Simulation summary

Calculations on a P atom occupying an As lattice site (PAs) (next to 4 Al) in ordered Ga₀.₅Al₁.₅NAs (P3m1) (sublattice concentration 1/8) with r2SCAN+rVV10 yield a density of states within about 0.4 eV of the Fermi level of 0.092 states/eV per atom.
Calculations on a Cd atom occupying a Cu lattice site (CdCu) (next to 6 Hf and 3 Zn) in CuHfZn (P31m) (sublattice concentration 1/9) with r2SCAN+SOC yield a density of states within about 0.4 eV of the Fermi level of 0.538 states/eV per atom.